First-principles data

HSE06 hybrid DFT predicts that PuF3 in P63/mmc (+1.6% uniaxial strain along [11-20]) has a computed energy band gap of 3.72 eV.
AK13 predicts that Bi$_2$Sb$_2$Se$_3$Te$_3$ in R$\bar{3}$m (R$\bar{3}$m configuration, 0% heteroatomic pairs) has a computed energy band gap of 0.70 eV.
r2SCAN meta-GGA predicts that Hf$_2$Pt$_2$GaBi in Pmn2$_1$ has a computed energy band gap of 0.95 eV.
HSE06 hybrid DFT predicts that CoRuFe$_{16}$ in C2/m has a computed energy band gap of 0.00 eV.
LAK gives TaNi$_3$Si$_5$ in Imm2 a computed energy band gap of 0.00 eV.
HSE06 hybrid DFT gives Ni3N in P6322 (+3% biaxial strain in the (10-10) plane) a computed energy band gap of 0.00 eV.
HSE06 hybrid DFT gives Rb$_2$CaMgSb$_2$ in P$\bar{4}$m2 a computed energy band gap of 1.77 eV.
DFT (PBEsol) predicts that wadsleyite (Mg2SiO4) in Imma has a computed energy band gap of 4.68 eV. As measured, Mg2SiO4 (forsterite, Pnma) has a band gap of 8.7 eV (300 K, normal-incidence specular reflectance).
HSE06+D3(BJ) gives MoW$_2$S$_8$ in P$\bar{3}$m1 a computed energy band gap of 0.00 eV.
PBEsol+DMFT predicts that SrCo$_3$ in R$\bar{3}$m (lattice fixed to that of SrCu$_3$) has a computed energy band gap of 0.00 eV.
SCAN predicts that LiNO₃ (lithium nitrate) in R3̄c (+1.5% uniaxial strain parallel to [11̄00]) has a computed energy band gap of 3.52 eV.
HSE06 hybrid DFT predicts that Cs$_2$PbCl$_4$ in C2/m has a computed energy band gap of 4.26 eV.
DD-RSH-CAM gives PbH3BrClF in Pnma a computed energy band gap of 6.01 eV.
HSE06 hybrid DFT gives SiN in Pnnm a computed energy band gap of 2.67 eV.
r²SCAN+D3(BJ) predicts that Cs$_2$CuCl$_3$Br in I4mm has a computed energy band gap of 0.00 eV.
M06-SX predicts that Pb2YNbO6 in C2/m has a computed energy band gap of 3.30 eV.
HSE06 hybrid DFT gives Sn$_3$In$_2$Se$_3$Te$_3$ in C2/m a computed energy band gap of 0.00 eV.
r2SCAN meta-GGA gives CaZrSiGeO$_7$ in P1 ((001) biaxial strain, ε = -0.8%) a computed energy band gap of 5.25 eV.
HSE06+D3(BJ) gives CCl3F3Ge in C2/m a computed energy band gap of 6.26 eV.
HSE06 hybrid DFT predicts that PbHfS3 in R3c has a computed energy band gap of 1.91 eV.
rSCAN gives Zr$_5$As$_4$ in P6$_3$/mcm (lattice fixed to that of Zr$_5$Sb$_4$) a computed energy band gap of 0.00 eV.
optB88-vdW predicts that In2Cu2BiSb in P-4m2 (at 1 GPa) has a computed energy band gap of 0.00 eV.
AM05 predicts that Cs2CrClBr5 in I4mm (+2.4% biaxial strain in the (001) plane, other dimensions held) has a computed energy band gap of 0.00 eV.
r2SCAN meta-GGA gives Ba$_4$W$_2$SO$_7$ in C2/m a computed energy band gap of 0.00 eV.